Relaxed structures from a DFT study of Bi on B's site in Al7BN8 (Cm)

They can include metastable forms and reference structures, such as a clean host or a free molecule. Learned potentials proposed many of the starting structures, and made any amorphous part.

A periodic cell (Al105B14BiN120, charge -4), relaxed in r2SCAN with forces of up to 0.10 eV/Å left:
240
Lattice="9.7746 -9.1373 5.2844 -9.7746 -9.1373 -5.2844 4.8652 -9.1373 -10.5552" pbc="T T T"
N -1.413 -20.78 -13.689
N -1.413 -15.769 -13.69
Al -4.951 -16.659 -13.177
Al -0.054 -22.782 -13.138
Al -0.054 -13.768 -13.137
Bi -2.545 -18.274 -12.31
N 0.443 -18.274 -12.258
N -4.253 -15.21 -12.276
Al -2.39 -15.135 -12.276
N 0.901 -21.357 -12.248
N 0.901 -15.193 -12.248
N 3.03 -21.342 -10.659
N 3.03 -15.207 -10.659
N 3.117 -24.363 -10.56
Al -4.91 -15.227 -10.557
Al -0.04 -12.183 -10.571
N 3.117 -12.186 -10.56
N -1.935 -12.144 -10.635
Al 0.133 -21.334 -10.531
N 3.105 -18.274 -10.541
N -1.75 -15.204 -10.518
Al 0.133 -15.216 -10.531
Al 4.866 -9.138 -10.536
Al 0.008 -18.275 -10.368
N 0.576 -10.683 -9.655
Al 2.446 -10.71 -9.673
N 5.476 -25.898 -9.639
Al 2.487 -22.879 -9.646
N 5.51 -22.847 -9.617
N 0.692 -19.841 -9.63
Al 2.527 -19.792 -9.64
N 5.482 -19.817 -9.623
Al 2.527 -16.757 -9.64
N -4.31 -16.722 -9.625
N 0.693 -16.708 -9.63
N 5.482 -16.733 -9.623
N -4.293 -13.722 -9.632
Al -2.407 -13.709 -9.627
N 0.605 -13.659 -9.631
Al 2.487 -13.67 -9.645
N 5.51 -13.704 -9.617
N 5.476 -10.652 -9.639
Al -2.408 -16.677 -9.544
N -1.528 -18.274 -9.342
Al -0.027 -19.798 -7.903
Al 9.817 -19.817 -7.858
Al -0.027 -16.752 -7.903
Al 9.817 -16.732 -7.858
Al 0.036 -13.719 -7.857
N -6.757 -10.761 -7.856
Al 4.824 -10.753 -7.892
Al 0.093 -10.641 -7.855
N 3.02 -22.941 -7.805
Al 4.949 -22.826 -7.846
N 7.905 -19.869 -7.787
Al 4.933 -19.773 -7.841
N 3.031 -19.662 -7.797
N 3.032 -16.887 -7.797
Al 4.933 -16.777 -7.841
N 7.905 -16.681 -7.787
N -1.873 -13.757 -7.786
Al -4.84 -13.666 -7.844
Al 4.949 -13.724 -7.847
N 3.02 -13.608 -7.805
N 2.934 -10.884 -7.836
Al -4.84 -10.664 -7.847
N -1.837 -10.518 -7.787
N 2.934 -7.39 -7.837
N 7.836 -22.518 -7.692
N -1.923 -16.412 -7.679
N 7.836 -14.031 -7.693
N 0.625 -21.309 -7.002
Al 2.464 -21.302 -6.993
N 5.656 -21.28 -6.991
B 7.315 -21.27 -6.986
N 10.393 -21.346 -7.009
N 0.79 -18.274 -7.039
B 2.422 -18.274 -7.017
N 5.524 -18.275 -6.971
Al 7.363 -18.275 -6.962
N 10.569 -18.275 -7.013
N 5.656 -15.27 -6.991
B 7.315 -15.279 -6.986
N -4.117 -15.185 -6.986
B -2.455 -15.181 -6.952
N 0.625 -15.24 -7.002
Al 2.464 -15.247 -6.992
N 10.393 -15.203 -7.009
Al 7.385 -12.278 -6.992
B -7.335 -12.192 -7.047
N -4.259 -12.161 -6.962
N 0.789 -12.199 -7.01
B 2.405 -12.193 -7.033
N 5.522 -12.202 -6.991
Al -2.416 -12.147 -6.96
N -4.048 -9.137 -7.032
B -2.4 -9.137 -7.008
N 0.733 -9.137 -7.008
Al 2.638 -9.137 -6.975
N 4.915 -9.137 -7.028
N -6.847 -12.184 -5.591
N 2.955 -18.274 -5.417
N 12.732 -18.275 -5.386
N 7.84 -15.268 -5.351
N 2.962 -12.179 -5.4
N -1.814 -9.137 -5.43
N 2.962 -6.095 -5.4
N 3.109 -21.311 -5.266
Al 0.089 -18.274 -5.294
Al 4.856 -18.275 -5.261
Al 9.863 -18.275 -5.26
N -1.932 -15.182 -5.336
Al -0.037 -15.226 -5.285
N 3.109 -15.238 -5.266
Al 9.734 -15.229 -5.287
Al 0.115 -12.197 -5.257
Al 4.864 -12.185 -5.273
N -6.6 -9.138 -5.267
Al -4.709 -9.137 -5.268
Al 0.069 -9.137 -5.292
Al 0.115 -6.077 -5.257
Al 4.987 -21.308 -5.244
N 7.992 -18.275 -5.235
Al 4.987 -15.241 -5.244
N -1.744 -12.187 -5.249
N 8.025 -12.208 -5.234
Al -4.966 -12.133 -5.207
Al 4.867 -9.137 -5.183
N 3.002 -9.137 -5.147
N 0.58 -19.813 -4.376
Al 2.462 -19.819 -4.386
Al -2.407 -16.785 -4.406
N 0.58 -16.736 -4.376
Al 2.462 -16.73 -4.386
N 10.351 -16.729 -4.371
Al 12.22 -16.702 -4.389
N 0.611 -13.737 -4.369
Al 2.484 -13.736 -4.389
Al -7.253 -10.685 -4.392
Al -2.309 -10.663 -4.387
N -4.137 -10.647 -4.414
Al -7.253 -7.591 -4.391
N -4.137 -7.628 -4.414
Al -2.309 -7.611 -4.387
N 0.612 -4.537 -4.369
Al 2.484 -4.538 -4.389
N 5.481 -19.767 -4.339
Al 7.364 -19.756 -4.331
N 5.481 -16.782 -4.34
Al 7.364 -16.793 -4.331
N 10.379 -13.753 -4.347
N -4.304 -13.665 -4.345
N 5.481 -13.69 -4.348
Al 7.367 -13.703 -4.343
Al -2.43 -13.643 -4.337
N 0.582 -10.656 -4.332
Al 2.455 -10.656 -4.317
N 5.465 -10.691 -4.341
Al 7.367 -10.735 -4.26
N 0.582 -7.618 -4.332
Al 2.455 -7.617 -4.317
Al -4.721 -10.787 -2.663
Al -4.721 -7.487 -2.663
Al 0.049 -16.771 -2.594
Al 9.867 -16.771 -2.571
N 3.018 -16.651 -2.571
Al 4.934 -16.747 -2.562
N 3.022 -13.816 -2.57
Al 0.071 -13.693 -2.595
Al 4.936 -13.746 -2.56
Al 9.81 -13.693 -2.573
Al 0.057 -10.667 -2.55
Al 4.958 -10.672 -2.551
Al 0.056 -7.607 -2.55
Al 4.957 -7.602 -2.551
Al 0.071 -4.582 -2.595
N 3.022 -4.458 -2.57
N -1.87 -16.885 -2.54
N 7.938 -16.894 -2.503
N 7.902 -13.654 -2.502
N -1.827 -13.572 -2.517
N -1.854 -10.759 -2.502
N 3.035 -10.547 -2.482
N 3.035 -7.727 -2.482
N -1.855 -7.515 -2.502
N -1.827 -4.703 -2.517
N 7.852 -10.999 -2.394
Al 7.437 -9.137 -1.879
N 0.786 -15.232 -1.78
B 2.44 -15.22 -1.762
B 12.18 -15.219 -1.75
N 0.786 -3.043 -1.78
N 0.647 -18.275 -1.71
Al 2.498 -18.275 -1.705
N 5.516 -15.25 -1.678
Al 7.358 -15.264 -1.676
Al -2.406 -15.215 -1.728
N 10.563 -15.213 -1.726
B -2.402 -12.22 -1.681
N 0.665 -12.188 -1.712
Al 2.508 -12.208 -1.678
N 5.657 -12.227 -1.702
B 7.32 -12.23 -1.668
Al -2.474 -9.137 -1.69
N 0.827 -9.137 -1.723
B 2.46 -9.137 -1.693
N 5.565 -9.137 -1.742
B -2.402 -6.054 -1.682
N 0.664 -6.086 -1.712
Al 2.507 -6.066 -1.678
Al -2.405 -3.059 -1.727
N 2.927 -15.229 -0.307
N 7.843 -12.23 -0.052
N 2.989 -9.138 -0.115
Al 0.143 -15.226 -0.005
N 8.03 -15.224 0.036
Al 0.048 -12.208 0.021
Al 4.988 -12.211 0.046
Al 9.738 -12.186 -0.001
Al 0.124 -9.138 0.023
Al 4.9 -9.137 -0.02
N 7.991 -9.137 -0.047
Al 0.048 -6.067 0.021
Al 4.987 -6.064 0.046
Al 0.143 -3.05 -0.005
Al 4.808 -15.279 0.078
N 3.112 -12.223 0.063
N 3.112 -6.053 0.063
Al 7.344 -13.768 0.947
N 5.471 -13.747 0.94
Al 2.505 -10.702 0.931
N 5.484 -10.639 0.913
Al 7.368 -10.626 0.879
Al 2.505 -7.574 0.93
N 5.484 -7.636 0.913
Al 2.551 -13.783 0.985
Al 2.551 -4.494 0.984
Al 9.823 -10.641 2.69
N 7.905 -10.527 2.744
B 7.33 -9.137 3.548

A periodic cell (Al105B14BiN120, charge -3, atomic moments summing to 0.7 μB), relaxed in r2SCAN with forces of up to 0.10 eV/Å left:
240
Lattice="9.7746 -9.1373 5.2844 -9.7746 -9.1373 -5.2844 4.8652 -9.1373 -10.5552" pbc="T T T"
N -1.489 -20.567 -13.552
N -1.489 -15.985 -13.551
Al -4.968 -16.658 -13.192
Al -0.01 -22.816 -13.132
Al -0.01 -13.733 -13.132
Bi -2.538 -18.274 -12.415
N 0.899 -21.367 -12.256
N 0.476 -18.275 -12.256
N -4.246 -15.219 -12.285
N 0.899 -15.182 -12.256
Al -2.39 -15.084 -12.271
N 3.027 -21.341 -10.668
N 3.027 -15.209 -10.668
N -1.927 -12.156 -10.659
N 3.116 -24.361 -10.56
Al -4.908 -15.23 -10.564
Al -0.033 -12.182 -10.573
N 3.116 -12.188 -10.56
Al 0.133 -21.33 -10.536
N 3.113 -18.275 -10.543
N -1.756 -15.218 -10.524
Al 0.133 -15.22 -10.536
Al 4.863 -9.138 -10.547
Al 0.01 -18.275 -10.377
Al 2.485 -22.876 -9.651
Al 2.485 -13.673 -9.651
N 0.577 -10.682 -9.659
Al 2.444 -10.709 -9.678
N 5.468 -25.896 -9.649
N 5.505 -22.838 -9.629
N 0.693 -19.84 -9.632
Al 2.528 -19.79 -9.644
N 5.487 -19.817 -9.633
Al 2.528 -16.759 -9.644
N -4.299 -16.725 -9.635
N 0.693 -16.709 -9.632
N 5.487 -16.733 -9.632
N -4.286 -13.726 -9.644
Al -2.401 -13.714 -9.631
N 0.603 -13.663 -9.638
N 5.505 -13.712 -9.629
N 5.468 -10.654 -9.65
Al -2.404 -16.67 -9.515
N -1.547 -18.275 -9.396
Al 4.943 -22.832 -7.857
Al -0.01 -19.8 -7.899
Al 4.94 -19.776 -7.851
Al 9.824 -19.81 -7.865
Al 4.94 -16.774 -7.851
Al -0.009 -16.749 -7.899
Al 9.825 -16.74 -7.865
Al -4.831 -13.673 -7.858
Al 0.042 -13.72 -7.861
Al 4.944 -13.719 -7.857
N -6.746 -10.771 -7.851
Al 4.806 -10.755 -7.907
Al -4.829 -10.663 -7.863
Al 0.094 -10.641 -7.861
N 3.021 -22.943 -7.81
N 7.911 -19.875 -7.8
N 3.038 -19.664 -7.801
N 3.038 -16.885 -7.801
N 7.911 -16.675 -7.8
N -1.864 -13.764 -7.793
N 3.021 -13.606 -7.81
N 2.928 -10.881 -7.839
N -1.834 -10.519 -7.801
N 2.928 -7.394 -7.839
N 7.865 -22.538 -7.737
N -1.908 -16.422 -7.672
N 7.865 -14.013 -7.737
N 0.632 -21.312 -7.002
Al 2.47 -21.303 -6.995
N 5.672 -21.291 -7.009
B 7.328 -21.274 -7.01
N 10.406 -21.329 -7.008
N 0.797 -18.275 -7.04
B 2.431 -18.275 -7.019
N 5.53 -18.275 -6.984
Al 7.367 -18.275 -6.973
N 10.576 -18.275 -7.02
N 5.672 -15.259 -7.009
B 7.328 -15.276 -7.009
N -4.108 -15.188 -6.994
B -2.445 -15.186 -6.951
N 0.632 -15.237 -7.002
Al 2.47 -15.246 -6.995
N 10.406 -15.22 -7.008
Al 7.384 -12.329 -6.987
B -7.321 -12.196 -7.036
N -4.244 -12.164 -6.989
N 0.79 -12.199 -7.014
B 2.404 -12.193 -7.035
N 5.528 -12.193 -7
Al -2.401 -12.149 -6.975
N -4.045 -9.137 -7.041
B -2.401 -9.137 -7.019
N 0.727 -9.137 -7.012
Al 2.625 -9.137 -6.978
N 4.93 -9.138 -7.033
N -6.822 -12.191 -5.552
N 2.962 -18.274 -5.417
N 12.73 -18.275 -5.392
N 7.847 -15.257 -5.374
N 2.965 -12.178 -5.404
N -1.822 -9.137 -5.437
N 2.964 -6.095 -5.404
N 3.12 -21.314 -5.271
Al 4.998 -21.312 -5.257
Al 0.101 -18.274 -5.292
Al 4.863 -18.275 -5.274
Al 9.869 -18.275 -5.267
N -1.928 -15.181 -5.339
Al -0.03 -15.225 -5.286
N 3.12 -15.235 -5.27
Al 4.998 -15.237 -5.257
Al 9.741 -15.23 -5.288
N -1.743 -12.188 -5.257
Al 0.118 -12.198 -5.261
Al 4.867 -12.181 -5.28
Al -4.929 -12.138 -5.252
N -6.597 -9.138 -5.288
Al -4.711 -9.137 -5.276
Al 0.062 -9.137 -5.298
Al 0.118 -6.076 -5.261
N 7.999 -18.275 -5.249
N 8.019 -12.195 -5.24
N 3.006 -9.137 -5.158
Al 4.87 -9.137 -5.189
N 0.59 -19.816 -4.377
Al 2.473 -19.823 -4.388
N 5.489 -19.769 -4.355
Al -2.397 -16.785 -4.403
N 5.489 -16.781 -4.355
N 0.591 -16.733 -4.376
Al 2.473 -16.726 -4.388
N 10.351 -16.729 -4.375
Al 12.219 -16.704 -4.394
N 0.617 -13.736 -4.37
Al 2.491 -13.737 -4.39
N 5.488 -13.686 -4.36
N 10.377 -13.749 -4.354
Al -7.26 -10.67 -4.408
N -4.147 -10.657 -4.42
Al -2.312 -10.666 -4.396
N 5.476 -10.687 -4.351
Al -7.26 -7.605 -4.408
N -4.147 -7.618 -4.42
Al -2.312 -7.609 -4.395
N 0.617 -4.538 -4.37
Al 2.491 -4.537 -4.39
Al 7.372 -19.759 -4.348
Al 7.372 -16.791 -4.348
N -4.306 -13.656 -4.348
Al 7.373 -13.699 -4.347
Al -2.422 -13.642 -4.342
N 0.582 -10.655 -4.341
Al 2.454 -10.654 -4.328
N 0.582 -7.619 -4.341
Al 2.454 -7.619 -4.328
Al 7.371 -10.742 -4.231
Al -4.692 -10.775 -2.654
Al -4.692 -7.499 -2.654
Al 0.062 -16.769 -2.595
Al 9.868 -16.77 -2.576
Al 4.945 -16.748 -2.579
N 3.029 -16.641 -2.566
N 3.03 -13.818 -2.564
Al 0.08 -13.694 -2.597
Al 4.944 -13.739 -2.574
Al 9.816 -13.691 -2.578
Al 0.058 -10.667 -2.561
Al 4.96 -10.668 -2.56
Al 0.058 -7.608 -2.561
Al 4.96 -7.606 -2.559
Al 0.079 -4.581 -2.597
N 3.03 -4.457 -2.564
N -1.857 -16.885 -2.541
N 7.94 -16.893 -2.516
N -1.823 -13.576 -2.521
N 7.91 -13.648 -2.509
N -1.855 -10.763 -2.511
N 3.039 -10.544 -2.497
N 3.039 -7.73 -2.497
N -1.855 -7.512 -2.511
N -1.823 -4.699 -2.521
N 7.866 -10.99 -2.387
Al 7.441 -9.137 -1.861
N 0.802 -15.23 -1.772
B 2.454 -15.216 -1.751
B 12.178 -15.219 -1.751
N 0.802 -3.046 -1.773
N 0.656 -18.275 -1.716
Al 2.505 -18.274 -1.718
Al 7.373 -15.263 -1.69
Al -2.393 -15.222 -1.729
N 5.531 -15.247 -1.705
N 10.564 -15.212 -1.73
B -2.399 -12.225 -1.687
N 0.667 -12.186 -1.719
Al 2.51 -12.198 -1.695
N 5.666 -12.223 -1.71
B 7.329 -12.226 -1.667
Al -2.458 -9.137 -1.692
N 0.83 -9.137 -1.733
B 2.463 -9.137 -1.707
N 5.57 -9.137 -1.747
N 0.667 -6.089 -1.719
Al 2.51 -6.076 -1.695
B -2.399 -6.05 -1.687
Al -2.393 -3.052 -1.73
N 2.953 -15.221 -0.267
N 7.846 -12.231 -0.054
N 2.996 -9.137 -0.126
Al 4.845 -15.274 0.032
Al 0.135 -15.223 -0.008
N 8.031 -15.224 0.027
Al 0.042 -12.2 0.009
N 3.121 -12.203 0.042
Al 4.996 -12.207 0.037
Al 9.744 -12.187 -0.002
Al 0.128 -9.138 0.015
Al 4.907 -9.137 -0.026
N 8.002 -9.137 -0.04
Al 0.042 -6.076 0.009
N 3.121 -6.072 0.042
Al 4.996 -6.067 0.038
Al 0.135 -3.052 -0.008
N 5.468 -13.756 0.936
Al 7.353 -13.769 0.943
Al 2.532 -13.734 0.942
Al 2.508 -10.691 0.916
N 5.493 -10.639 0.909
Al 7.377 -10.626 0.881
Al 2.508 -7.584 0.917
N 5.493 -7.635 0.908
Al 2.533 -4.541 0.943
Al 9.837 -10.643 2.689
N 7.917 -10.527 2.744
B 7.338 -9.137 3.545

A periodic cell (Al105B14BiN120, charge -1, atomic moments summing to 0.7 μB), relaxed in r2SCAN:
240
Lattice="9.7746 -9.1373 5.2844 -9.7746 -9.1373 -5.2844 4.8652 -9.1373 -10.5552" pbc="T T T"
N -1.614 -20.309 -13.4
N -1.613 -16.239 -13.401
Al -4.987 -16.662 -13.181
Al 0.031 -22.864 -13.124
Al 0.031 -13.686 -13.124
Bi -2.43 -18.274 -12.496
N 0.867 -21.373 -12.259
N 0.516 -18.274 -12.271
N -4.247 -15.229 -12.281
N 0.867 -15.176 -12.259
Al -2.399 -15.055 -12.264
N 3 -21.336 -10.666
N 3 -15.212 -10.666
N -1.928 -12.17 -10.665
Al -4.916 -15.234 -10.56
Al -0.036 -12.181 -10.556
N 3.111 -24.361 -10.538
Al 0.116 -21.323 -10.525
N 3.1 -18.274 -10.535
N -1.774 -15.232 -10.526
Al 0.116 -15.226 -10.525
N 3.111 -12.188 -10.538
Al 4.861 -9.137 -10.537
Al 0.035 -18.274 -10.418
N -1.715 -18.275 -9.941
Al 2.435 -10.705 -9.665
N 5.472 -25.895 -9.635
Al 2.473 -22.874 -9.64
N 5.495 -22.826 -9.626
N 0.666 -19.823 -9.609
Al 2.515 -19.786 -9.632
N 5.475 -19.817 -9.627
Al 2.515 -16.762 -9.632
N -4.307 -16.727 -9.629
N 0.666 -16.726 -9.609
N 5.475 -16.731 -9.627
N -4.287 -13.736 -9.645
Al -2.405 -13.725 -9.63
N 0.592 -13.671 -9.63
Al 2.474 -13.675 -9.64
N 5.495 -13.723 -9.626
N 0.57 -10.683 -9.646
N 5.473 -10.654 -9.635
Al -2.414 -16.671 -9.503
Al 4.933 -22.837 -7.853
Al 0.046 -19.818 -7.853
Al 0.046 -16.731 -7.853
Al -4.824 -13.695 -7.863
Al 0.047 -13.722 -7.852
Al 4.933 -13.712 -7.853
Al -4.822 -10.669 -7.864
Al 4.787 -10.75 -7.897
Al 0.077 -10.643 -7.853
N 3.018 -22.951 -7.801
N 7.891 -22.571 -7.769
N 7.905 -19.886 -7.794
Al 4.938 -19.78 -7.844
Al 9.82 -19.801 -7.848
N 3.031 -19.667 -7.788
N 3.031 -16.883 -7.788
Al 4.938 -16.77 -7.844
N 7.905 -16.663 -7.793
Al 9.819 -16.749 -7.848
N 7.891 -13.978 -7.769
N -1.861 -13.814 -7.79
N 3.017 -13.598 -7.801
N 2.921 -10.862 -7.823
N -6.739 -10.782 -7.826
N -1.846 -10.529 -7.798
N 2.921 -7.412 -7.823
N -1.874 -16.533 -7.686
N 0.643 -21.324 -6.978
Al 2.481 -21.313 -6.978
N 5.68 -21.305 -7.009
B 7.331 -21.282 -7.013
N 10.413 -21.31 -6.986
N 0.795 -18.274 -7.016
B 2.439 -18.274 -6.999
N 5.526 -18.275 -6.982
Al 7.362 -18.275 -6.968
N 10.577 -18.275 -7.004
B 7.331 -15.267 -7.013
N -4.089 -15.219 -6.998
B -2.437 -15.228 -6.952
N 0.643 -15.225 -6.978
Al 2.481 -15.237 -6.977
N 5.68 -15.245 -7.009
N 10.413 -15.24 -6.986
Al 7.375 -12.356 -6.979
B -7.313 -12.21 -7.022
N -4.233 -12.182 -7.007
Al -2.393 -12.174 -6.982
N 0.782 -12.198 -7.006
B 2.397 -12.188 -7.016
N 5.527 -12.183 -6.997
N -4.056 -9.137 -7.035
B -2.418 -9.137 -7.013
N 0.693 -9.137 -7.001
Al 2.569 -9.137 -6.973
N 5.035 -9.138 -7.025
N -6.795 -12.218 -5.508
N 2.963 -18.274 -5.402
N 12.73 -18.274 -5.376
N 7.846 -15.241 -5.381
N 2.955 -12.176 -5.401
N -1.858 -9.137 -5.427
N 2.955 -6.098 -5.401
N 3.126 -21.319 -5.256
Al 5.003 -21.317 -5.252
Al 0.111 -18.275 -5.256
Al 4.864 -18.274 -5.269
Al 9.864 -18.274 -5.254
N -1.925 -15.207 -5.349
Al -0.024 -15.226 -5.265
N 3.125 -15.23 -5.256
Al 5.002 -15.231 -5.252
Al 9.739 -15.23 -5.272
Al -4.894 -12.169 -5.287
N -1.754 -12.196 -5.258
Al 0.11 -12.198 -5.253
Al 4.858 -12.177 -5.275
N -6.609 -9.137 -5.275
Al -4.722 -9.137 -5.273
Al 0.03 -9.137 -5.289
Al 0.11 -6.076 -5.253
N 7.996 -18.274 -5.246
N 8.001 -12.18 -5.242
N 3.005 -9.137 -5.173
Al 4.859 -9.137 -5.185
Al -7.269 -10.699 -4.461
Al -7.269 -7.575 -4.462
N 0.6 -19.82 -4.356
Al 2.482 -19.829 -4.371
N 5.489 -19.771 -4.355
Al 7.37 -19.763 -4.351
Al -2.399 -16.782 -4.357
N 5.489 -16.778 -4.355
Al 7.37 -16.786 -4.351
N 0.599 -16.729 -4.356
Al 2.482 -16.72 -4.371
N 10.345 -16.729 -4.362
Al 12.21 -16.707 -4.38
N 0.61 -13.734 -4.354
Al 2.486 -13.734 -4.378
N 5.487 -13.676 -4.36
N -4.187 -10.678 -4.414
Al -2.335 -10.677 -4.395
N -4.187 -7.596 -4.415
Al -2.335 -7.597 -4.395
N 0.61 -4.54 -4.354
Al 2.486 -4.54 -4.378
N -4.301 -13.669 -4.346
Al -2.412 -13.658 -4.346
Al 7.369 -13.687 -4.346
N 10.366 -13.741 -4.346
N 0.568 -10.651 -4.339
N 5.468 -10.684 -4.344
Al 2.44 -10.648 -4.332
N 0.567 -7.623 -4.339
Al 2.439 -7.625 -4.332
Al 7.361 -10.74 -4.218
Al 0.072 -16.765 -2.575
Al 9.851 -16.768 -2.568
Al 4.952 -16.742 -2.58
Al 0.074 -13.693 -2.582
Al 4.95 -13.715 -2.578
Al 9.821 -13.69 -2.567
Al -4.686 -10.767 -2.64
Al 0.046 -10.668 -2.56
Al 4.937 -10.655 -2.558
Al 0.045 -7.606 -2.56
Al 4.937 -7.618 -2.558
Al -4.686 -7.507 -2.641
Al 0.074 -4.581 -2.582
N -1.848 -16.882 -2.513
N 7.929 -16.882 -2.514
N 3.035 -16.629 -2.541
N 3.033 -13.81 -2.547
N -1.835 -13.583 -2.514
N 7.913 -13.597 -2.506
N -1.871 -10.773 -2.513
N 3.023 -10.536 -2.502
N 3.023 -7.737 -2.502
N -1.871 -7.502 -2.513
N -1.835 -4.691 -2.514
N 3.033 -4.463 -2.547
N 7.9 -10.879 -2.402
N 0.662 -18.274 -1.702
Al 2.509 -18.274 -1.717
Al -2.387 -15.229 -1.707
N 0.813 -15.223 -1.748
B 2.461 -15.201 -1.738
N 5.541 -15.228 -1.723
Al 7.381 -15.237 -1.698
N 10.556 -15.214 -1.722
B 12.172 -15.223 -1.731
B -2.413 -12.225 -1.688
N 0.655 -12.181 -1.712
Al 2.496 -12.184 -1.698
N 5.685 -12.192 -1.713
B 7.338 -12.182 -1.668
Al -2.441 -9.137 -1.695
N 0.814 -9.137 -1.728
B 2.446 -9.137 -1.706
N 5.541 -9.137 -1.714
Al 7.389 -9.137 -1.707
N 0.655 -6.093 -1.712
Al 2.496 -6.09 -1.697
B -2.413 -6.049 -1.688
N 0.814 -3.051 -1.748
Al -2.387 -3.045 -1.707
N 2.979 -15.194 -0.225
N 7.85 -12.204 -0.065
N 2.979 -9.137 -0.116
Al 0.123 -15.217 0.008
Al 4.881 -15.242 -0.003
N 8.02 -15.216 0.027
Al 0.019 -12.191 0.011
N 3.126 -12.178 0.031
Al 5.002 -12.189 0.037
Al 9.751 -12.186 0.02
Al 0.118 -9.137 0.022
Al 4.881 -9.137 0.006
N 8.008 -9.137 0.035
Al 0.019 -6.083 0.011
N 3.126 -6.096 0.031
Al 5.002 -6.086 0.037
Al 0.124 -3.057 0.008
Al 7.363 -13.752 0.939
Al 2.513 -13.682 0.919
N 5.474 -13.743 0.938
Al 2.493 -10.684 0.921
N 5.492 -10.635 0.929
Al 7.375 -10.63 0.928
Al 2.493 -7.59 0.921
N 5.492 -7.639 0.929
Al 2.513 -4.593 0.919
Al 9.847 -10.646 2.709
N 7.927 -10.53 2.772
B 7.342 -9.137 3.57
